Sc-Zr-Ta-Co compound Sc4ZrTaCo6 (space group I4/mmm) by DFT-LDA => net magnetization 0.10 μB/atom
CsYMnBr6 (cesium yttrium manganese bromide) (space group P312), (11-20)-oriented surface, d_slab = 7.0 Å by HISS => net magnetization 0.56 μB/atom
CsCo2S2 (space group I4/mmm) by HSE12s => net magnetization 1.00 μB/atom
Mg2NdSi2 (magnesium neodymium silicide) (space group P4/mmm) by HSE => net magnetization 0.60 μB/atom
Fe-Pt compound Fe3Pt2 (space group I4/mmm), (101)-oriented surface, d_slab = 7.9 Å by r²SCAN => net magnetization 2.08 μB/atom
MnCoRh2Al4 (space group I4mm) by GGA-PBEsol => net magnetization 0.21 μB/atom
ZrFeNiSi2 (zirconium iron nickel silicide) (space group I-4m2), (100)-oriented surface, d_slab = 5.6 Å by HSE => net magnetization 0.47 μB/atom
RuNi3Cu2 (space group P3m1) by BEEF-vdW => net magnetization 0.22 μB/atom
PdRuF6 (palladium ruthenium fluoride) (space group R-3), (10-10)-oriented surface, d_slab = 7.2 Å by GGA-PBEsol (remark: doubtful) => net magnetization 0.21 μB/atom
Gd2CuO4 (gadolinium copper oxide) (space group I4/mmm), (100)-oriented surface, d_slab = 7.7 Å by optPBE-vdW => net magnetization 2.02 μB/atom
(110)-oriented inverse Heusler Mn2FeGa surface (space group F-43m), d_slab = 4.0 Å by BEEF-vdW => net magnetization 2.10 μB/atom
SrCaNi4F12 (strontium calcium nickel fluoride) (space group C2/m) by BLYP => net magnetization 0.44 μB/atom
Ir-Co compound Ir4Co (space group I4/m), (110)-oriented surface, d_slab = 8.4 Å by HSE => net magnetization 0.51 μB/atom
GdTe2 (space group P4/nmm), (100) surface, 8.8 Å film by r²SCAN => net magnetization 2.33 μB/atom
thortveitite-type Mn2As2O7 by PBEsol+SOC (remark: not the ground state) => net magnetization 0.91 μB/atom
Ti-Mn-Ga compound TiMn2Ga5 (space group I4/mmm) by HISS => net magnetization 0.80 μB/atom
Ni-Cu compound NiCu (space group C2/m), (001)-oriented surface, d_slab = 3.8 Å by GGA-PBEsol => net magnetization 0.13 μB/atom
(110)-oriented inverse Heusler Fe2NiGa surface, d_slab = 6.0 Å by r²SCAN => net magnetization 1.50 μB/atom
MnRhTe (space group F-43m), (110) surface, 8.6 Å film by HSE => net magnetization 1.37 μB/atom
RbCrVCl6 (rubidium chromium vanadium chloride) (space group P312), (11-20)-oriented surface, d_slab = 6.2 Å by r²SCAN => net magnetization 0.67 μB/atom
Ti-Sn compound Ti3Sn, slab model of the (110) surface, ca. 10 Å thick, outermost tin exchanged for lead by GGA-PBEsol => net magnetization 0.15 μB/atom
Mn-Fe-Ni compound Mn5Fe2Ni3 (space group Cmmm) by HSE => net magnetization 2.10 μB/atom
NaDySe2 (sodium dysprosium selenide) (space group R-3m) by GGA-PBEsol => net magnetization 1.25 μB/atom
Fe6ZrGe4 (space group R-3m), (0001) surface, 6.6 Å film by DFT-LDA (remark: not the ground state) => net magnetization 1.42 μB/atom